r2SCAN+rVV10//rev-vdW-DF2 run on HCN(a) → CN(a) + H(a) on the Rh(211) facet (remark: the same calculation in rev-vdW-DF2 missed its lab check; the slab's lower magnetic state isn't used) finished: Ea from the adsorbed reactant = 0.35 eV, transition-state level on the energy profile, with the gas-phase reactant as zero = -2.20 eV
scalar-relativistic PBE0 run on fluorine–cadmium neutral-atom pair in isolation, lowest state found, E(AB) − E(A) − E(B) (remark: not checked against measurements) finished: interaction energy at a separation of 1.1 Å = 41.11 eV, interaction energy at a separation of 1.2 Å = 24.29 eV, interaction energy at a separation of 1.3 Å = 13.50 eV, interaction energy at a separation of 1.4 Å = 6.713 eV, interaction energy at a separation of 1.5 Å = 2.531 eV, interaction energy at a separation of 1.6 Å = 0.030 eV
hybrid DFT (HSE06) run on 4H-SiC (space group P63mc), interstitial B, net spin 0 μB at charge +1 and 1 μB at charge 0, in a metastable form at charge +1 (remark: one charge is never the lowest (negative U); such barriers missed their lab check, and real ones can be far lower) finished: electron capture barrier Eb (classical, CCD, initial charge state q = +1) = 0.49 eV, Marcus electron-capture barrier, q = +1 = 0.18 eV, Marcus barrier for valence-band hole capture by the 0 charge state = 1.18 eV
rev-vdW-DF2 run on reaction CoCp(CO)* → Co(CO)* + (Cp)* on Co(0001) (remark: the saddle has no imaginary mode on a rigid slab; the barrier may be far too high, as the path may not begin at the reactant's lowest pose) finished: Co-C bond length in the transition state (breaking bond) = 3.41 Å, net charge on the adsorbate at the saddle point (Bader partitioning) = -0.87 e, ZPVE correction to the forward barrier height = -0.13 eV
hybrid DFT (HSE06) run on missing O atom near the interface of noncrystalline Al2O3 with the β-Ga2O3(-201) surface, 0.8 Å into the β-Ga2O3 from interface 2, at a site bonded to 3 Ga (remark: one site in one model; a metastable level; this method missed its lab check; includes rebonding) finished: vertical level above valence band of β-Ga2O3 (charge +1 to 0) = 4.14 eV, structural relaxation energy after vertical charging, q = +1 to q = 0 = 1.43 eV, vertical level above valence band of β-Ga2O3 (charge 0 to +1) = 1.22 eV, structural relaxation energy after vertical charging, q = 0 to q = +1 = 1.49 eV, 1D configuration coordinate offset ΔQ, charge states +1/0 = 4.2 amu^½ Å
r2SCAN+rVV10 run on bare C54-TiSi2(001), reaction Mo(MeCp)(CO)2(NO) → Mo(MeCp)(CO)2* + NO* (Mo(MeCp)(CO)2(NO) = dicarbonyl(methylcyclopentadienyl)(nitrosyl)molybdenum), 1.57 nm² cell (remark: this method missed its lab check on barriers; from a constrained structure, not a true saddle; the adsorbed molecule has a nearly broken bond; the slab has a lower form) finished: activation barrier from the adsorbed state = 0.31 eV
PBEsol on HSE06 geometries run on monoclinic InGaZnO4 (space group P2/m, no. 10), H_i-Vac_Zn, Ga and Zn ordered in rows, charge 0, spin 1/2, about C1 symmetry, nucleus: Zn with 4 O at 1.97 to 2.00 Å, 2.0 Å from the atom with the most spin (remark: this charge is never the stable one) finished: CQ(⁶⁷Zn) = 8.33 MHz, integrated spin magnetization in the atom's Voronoi volume = 0.016 electrons
DD-r2SCAN run on tetragonal HfSiO4 (space group I41/amd, no. 141), H_i defect, global-minimum configuration found for each charge state (remark: not checked against measurements) finished: relaxation volume in charge state -1 with the Fermi level at the valence band maximum = 2.7 Å³, relaxation volume for q = -1, EF at the CBM = -1.2 Å³, gradient of formation energy against tensile biaxial strain, (001) plane, charge -1, p-type limit (EF at VBM) = 24 meV/%, strain sensitivity of the defect formation energy under [100] uniaxial tensile stress, signed minimum over orientations (q = -1, Fermi level at VBM) = -13 meV/%, upper limit over orientations of the formation energy vs. tensile strain slope, uniaxial stress along [100], charge -1, Fermi energy at the valence band edge = 36 meV/%
HSE06 (relaxed in HSE06) run on nitrogen substituting for oxygen in amorphous indium gallium zinc oxide (In:Ga:Zn = 2:1:1), site: O, original bonds: O–Ga 1.86 Å, O–Ga 1.90 Å, O–In 2.05 Å (remark: a learned potential made the glass; not checked against measurements, and a related check on crystals missed; one site in one model) finished: trap depth Ec − Et (+/0) = 1.15 eV, trap depth Ec − Et (0/−) = 0.31 eV, trap level Et − Ev (+/−) = 1.78 eV, trap level Et − Ev (+/0) = 1.36 eV, trap level Et − Ev (0/−) = 2.20 eV
DFT (PBEsol) run on low-cristobalite SiO2(101) (single-silanol coverage: 4.9 nm⁻²), band of the Si-O stretch of OH bonded to Si (mixed with the motion of the slab's own bonds; bend of OH bonded to Si; 3 modes per cell) at the reacting site after the step Hf-O-H* + HfCl4 → Hf-O-HfCl3* + HCl (earlier: HfCl4 binds at O-H and loses Cl as HCl, then H2O replaces the grafted group's Cl with OH, releasing HCl (three times)), cell area 1.6 nm² (remark: not checked against measurements; the product may have lower forms) finished: per-cell infrared absorption intensity for light polarized normal to the surface = 29 km/mol
rev-vdW-DF2 run on pristine W(110), ordered monolayer of the phosphonic acid C11H25O4P (R-PO(OH)2 → RPO3H* + ½ H2, R = 11-hydroxyundecyl), 1-molecule cell, 3.54 molecules/nm² (remark: this kind of calculation missed its lab check) finished: ML thickness (top atom of uncoated substrate to top atom of film, leaving out H) = 12.6 Å
DFT (r2SCAN) run on interstitial C at the Σ5 symmetric tilt grain boundary (310)[001] in NiSi2 with the fluorite (CaF2) structure, energetically preferred interstitial position, 0.92 nm² of boundary area per solute atom (remark: not checked against measurements) finished: E_seg relative to a bulk NiSi2 interstitial site (negative = bound) = -2.35 eV